{"compound": "orthorhombic Rh5Ge3", "space_group": "Cmmm, No. 65", "method": "r²SCAN+SOC", "average volume per atom [Å3/atom]": 13.9}
{"compound": "Fe5Al4Si", "space_group": "P4/mmm", "system": "+1.5% biaxial strain in the (110) plane", "method": "optB86b-vdW", "calculated energy band gap [eV]": 0.00}
{"compound": "tetragonal ordered Sr0.8Ca0.2O", "space_group": "I4/m, No. 87", "method": "rigid-ion Morse (force field)", "C44 [GPa]": 30.85, "VRH Poisson's ratio": 0.268, "longitudinal sound velocity v_l (polycrystalline) [km s⁻¹]": 5.446, "polycrystalline transverse sound velocity [km s⁻¹]": 3.064, "Debye temperature from elastic wave velocities [K]": 400.2}
{"compound": "Sr2Rh3Zn", "space_group": "R-3m", "method": "HSEsol", "calculated energy band gap [eV]": 0.00}
{"compound": "hexagonal Zn3S2Te", "space_group": "P63mc, No. 186", "method": "PET-OMAD-S (machine-learned potential)", "remark": "without LO-TO splitting", "highest-frequency Γ mode without LO–TO splitting [cm^-1]": 330}
{"compound": "zinc-blende ZnSe", "space_group": "F-43m", "system": "+2.25% shear strain between [110] and [001]", "method": "PET-OMat-S (machine-learned potential)", "Tr(κ_L)/3 at 300 K [W/m·K]": 15.42, "mean phonon thermal conductivity κ_ph at 300 K, excluding phonon-isotope scattering [W/m·K]": 16.23, "measured": "unstrained ZnSe (F-43m): thermal conductivity 18 W/(m K) (polycrystal, CVD)"}
{"compound": "monoclinic Hf2Ga2O7", "space_group": "C2/m, No. 12", "method": "GW (G0W0 from r²SCAN)", "calculated direct gap E_g,dir [eV]": 4.582}
{"compound": "hexagonal Ag3Au", "space_group": "P-6m2, No. 187", "method": "rSCAN", "enthalpy of formation [eV atom⁻¹]": -0.02}
{"compound": "cubic AuCaSrSb", "space_group": "F-43m, No. 216", "method": "PBE0", "calculated direct gap E_g,dir [eV]": 1.219}
{"compound": "rhombohedral Sn2TiS3Se3", "space_group": "R3, No. 146", "method": "MACE-MPA-0+D3(BJ) (machine-learned potential)", "minimum optical phonon frequency ω_min at the Γ point (imaginary modes negative) [cm^-1]": 58.52}
{"compound": "Ni4SnSiO8", "space_group": "F-43m", "method": "PBEsol+SOC", "calculated energy band gap [eV]": 0.49}
{"compound": "orthorhombic SnPdAg", "space_group": "Pmc21, No. 26", "system": "in the AgInSn lattice", "method": "HSE06", "calculated energy band gap [eV]": 0.00}
{"compound": "Pd3PtGe4", "space_group": "Pm", "method": "PBEsol", "average volume per atom [Å3/atom]": 15.9}
{"compound": "trigonal Ga2Mg2S5", "space_group": "P-3m1, No. 164", "method": "LDA", "remark": "without LO-TO splitting", "highest-frequency Γ mode without LO–TO splitting [cm^-1]": 467}
{"compound": "tetragonal MoTiCN", "space_group": "P4mm, No. 99", "system": "in the TiNbCN lattice", "method": "SOGGA", "near-Fermi-level density of states (DOS, window half-width ≈ 0.2 eV) [states/eV per atom]": 0.551}
{"compound": "K2InI5", "space_group": "C2", "method": "HSE06", "calculated direct gap E_g,dir [eV]": 2.973}
{"compound": "chalcopyrite GaAgSe2", "method": "LDA", "remark": "doubtful: the gap is so narrow that the bands may be crossed or inverted", "calculated direct gap E_g,dir [eV]": 0.113, "measured": "band gap 1.8 eV (chalcopyrite, 298 K, direct)"}
{"compound": "cubic RuTiLiSb", "space_group": "F-43m, No. 216", "method": "r²SCAN", "average volume per atom [Å3/atom]": 15.2}
{"compound": "hexagonal Al3MnTiHf2", "space_group": "P6mm, No. 183", "system": "+2% [11-20] uniaxial strain", "method": "SCAN+rVV10", "remark": "doubtful", "average volume per atom [Å3/atom]": 17.1}
{"compound": "tetragonal PdBaSi3", "space_group": "I4mm, No. 107", "method": "r²SCAN", "near-Fermi-level density of states (DOS, window half-width ≈ 0.2 eV) [states/eV per atom]": 0.366, "direction-averaged Drude plasma frequency [eV]": 4.970, "intraband plasma energy for polarisation parallel to the basal plane [eV]": 5.503, "ω_p ∥ c [eV]": 3.678, "directionally averaged resistivity–mean free path product [10⁻¹⁶ Ω m²]": 15.61, "in-plane ρ_0 × λ (⊥ c) [10⁻¹⁶ Ω m²]": 13.31}
{"compound": "PdAg", "space_group": "P-6m2", "method": "HSE06", "average volume per atom [Å3/atom]": 16.2}
{"compound": "orthorhombic GaTi2Ge3", "space_group": "Amm2, No. 38", "method": "PBEsol", "Debye temperature from elastic wave velocities [K]": 476.5}
{"compound": "trigonal SnCdPbS3", "space_group": "P3m1, No. 156", "system": "-0.75% equibiaxial strain in (0001)", "method": "r²SCAN", "average volume per atom [Å3/atom]": 23.6}
{"compound": "YRuCu", "space_group": "Imma", "method": "r²SCAN", "distance from ruthenium to the furthest atom in its first coordination sphere [angstrom]": 2.656}